MoPt (Pmma, No. 51), -0.5% uniaxial strain along [001] by LDA (VWN) => mean density of states in a window of roughly ±0.2 eV centred on E_F 0.758 states/eV per atom, average v_F 3.644 10⁵ m/s
PbSc2RuO6 (R3) by PBEsol => mean density of states in a window of roughly ±0.2 eV centred on E_F 0.477 states/eV per atom, spin polarization near the Fermi level -98.10 %, largest local magnetic moment (spin contribution) 1.156 Bohr magnetons
Gd2BiO2 (I4/mmm), +1% uniaxial strain along [001] by PBEsol+U => mean density of states in a window of roughly ±0.2 eV centred on E_F 0.125 states/eV per atom, spin polarization near the Fermi level -0.81 %, largest local magnetic moment (spin contribution) 6.856 Bohr magnetons
Sc2Co2MnFeGe4 (C222, No. 21) by LDA (remark: not the ground state) => mean density of states in a window of roughly ±0.2 eV centred on E_F 0.790 states/eV per atom, spin polarization near the Fermi level -30.93 %, largest local magnetic moment (spin contribution) 1.478 Bohr magnetons
VCo3Al2 (P4/mmm), -1.2% uniaxial strain along [001] by HSE06 => mean density of states in a window of roughly ±0.2 eV centred on E_F 0.288 states/eV per atom, spin polarization near the Fermi level 32.26 %, largest local magnetic moment (spin contribution) 1.526 Bohr magnetons
TaNi6Sn (P4/mmm, No. 123) by r²SCAN => mean density of states in a window of roughly ±0.2 eV centred on E_F 0.550 states/eV per atom
AuO (P42/mmc) by LDA => mean density of states in a window of roughly ±0.2 eV centred on E_F 0.368 states/eV per atom, average v_F 4.242 10⁵ m/s
Pd5GeSi4 (P4/mmm) by PBEsol (remark: doubtful) => mean density of states in a window of roughly ±0.2 eV centred on E_F 0.351 states/eV per atom
MnTlAl2 (I4/mmm, No. 139) by PBEsol (remark: not the ground state) => mean density of states in a window of roughly ±0.2 eV centred on E_F 0.431 states/eV per atom, average v_F 4.396 10⁵ m/s, spin polarization near the Fermi level 20.39 %, Hill-averaged shear modulus G_H 27.79 GPa, isotropic Young's modulus in the Voigt–Reuss–Hill (VRH) scheme 74.49 GPa, elastic stiffness c11 126.9 GPa
Rh2IrSb (I4/mmm, No. 139) by HISS => mean density of states in a window of roughly ±0.2 eV centred on E_F 0.845 states/eV per atom, average v_F 3.710 10⁵ m/s
Ti3Cu3SiGe2 (P-62m), on the lattice of Sc3Cu3SiGe2 by optPBE-vdW => mean density of states in a window of roughly ±0.2 eV centred on E_F 1.000 states/eV per atom
Ta2NbIr (Fm-3m, No. 225) by rVV10 => mean density of states in a window of roughly ±0.2 eV centred on E_F 0.448 states/eV per atom, average v_F 3.405 10⁵ m/s
L10 VIr (P4/mmm), +1% biaxial strain in the (100) plane by HSE06 => mean density of states in a window of roughly ±0.2 eV centred on E_F 0.769 states/eV per atom, average v_F 5.870 10⁵ m/s, E_strained − E_unstrained 4.847 meV atom⁻¹, average in-plane stress (tensile positive) 5.763 GPa
NiB4 (R-3m), -2% biaxial strain in the (0001) plane by SG4 => mean density of states in a window of roughly ±0.2 eV centred on E_F 0.159 states/eV per atom, E_strained − E_unstrained 7.485 meV atom⁻¹, average in-plane stress (tensile positive) -8.382 GPa
CrNi3Zn2 (P4/mmm) by rev-vdW-DF2 => mean density of states in a window of roughly ±0.2 eV centred on E_F 0.701 states/eV per atom
TaPdTe3S (Cm, No. 8), on the lattice of PtPdTe3S by rVV10 => mean density of states in a window of roughly ±0.2 eV centred on E_F 0.666 states/eV per atom